DFT results

At the r2SCAN+rVV10 level, CsSeS (P2_1/c) shows a bulk modulus of 17 GPa.